Sr2VMoO6 (I4/m) | r²SCAN+U | density: 5.69 g/cm³ | energy above competing phases: 6 meV/atom